First-principles data

Q: What does PBEsol give for a Mg_Rh (q = 0) center in MgRh2PdB [P4/mmm, no. 123] (30-atom cell, from the pure elements)?
A: The defect formation energy is -0.4 eV.

Q: What does PBEsol give for a V_Sr (q = 0) center in Sr2CdO3 [Immm, no. 71] (30-atom cell)?
A: The net spin moment of the cell is 2 μB and the largest spin moment on one atom is 0.220 μB.

Q: What does HSE06 give for a SrCaPtAu(110) slab [F-43m, no. 216] (10.2 Å film) (remark: doubtful: it includes the strain energy of another functional's geometry)?
A: The surface energy is 0.5 J/m2.

Task: estimate the r2SCAN+D3(BJ) result for a S_Se (q = 0) center (site 2 of 9) in Ta4MoSSe9 [R3m, no. 160] (45-atom cell, from the pure elements).
Answer: defect formation energy -0.5 eV

Q: What does HSE06+D3(BJ) give for BiSbSe3 [Pmn21, no. 31] (remark: doubtful: it includes the strain energy of another functional's geometry)?
A: The energy of formation is -0.3 eV/atom.

Task: estimate the PET-OMat-S (machine-learned potential) result for a Pt_Fe (q = 0) center (site 2 of 3) in Fe5Pt4Pd [C2/m, no. 12] (30-atom cell, from the pure elements).
Answer: defect formation energy 0.0 eV

Task: estimate the PBEsol result for Ca8BiAs3O2 [Amm2, no. 38].
Answer: energy of formation -1.7 eV/atom

Task: estimate the mBEEF result for fergusonite GdNbO4.
Answer: largest spin moment on one atom 6.823 μB

Task: estimate the revTPSS result for Ga6PAs2Sb3 [P1, no. 1].
Answer: calculated gap between filled and empty levels 0.000 eV

Q: What does MVS give for NbSiC2 [Pmn21, no. 31]?
A: The density of states within about 0.2 eV of the Fermi level is 0.431 states/eV per atom.

Task: estimate the PBEsol result for a W_Ca center in CaCd2 [P63/mmc, no. 194] (1 in 12).
Answer: substitution energy 5.1 eV

Q: What does PBEsol+DMFT give for a Sc_V center in TaWV2Se8 [Imm2, no. 44] (1 in 4)?
A: The largest lasting moment of a d shell in the paramagnet is 0.616 μB and the largest instantaneous moment of a d shell is 1.868 μB.

Task: estimate the r2SCAN result for Hf3Ti2S10 [C2/m, no. 12].
Answer: hole mass (harmonic mean over directions) 0.695 m_e

Q: What does HSE06 give for BaTi4S8 [R-3m, no. 166]?
A: The density of states within about 0.4 eV of the Fermi level is 0.383 states/eV per atom, the shear modulus (Hill average) is 27.90 GPa, the Young's modulus (Hill average) is 69.49 GPa, the elastic constant C11 is 121.6 GPa, the elastic constant C12 is 26.01 GPa and the elastic constant C13 is 17.88 GPa.

Task: estimate the PET-MAD-S 1.6 (machine-learned potential) result for Ag substituting for Au in BaAu4Bi [F-43m] (1 in 16).
Answer: substitution energy 0.1 eV

Task: estimate the PBEsol result for a Co8Al(001) slab [I4/mmm, no. 139] (7.0 Å film).
Answer: density of states within about 0.2 eV of the Fermi level 1.124 states/eV per atom, spin polarisation near the Fermi level -67.37 % and largest spin moment on one atom 1.747 μB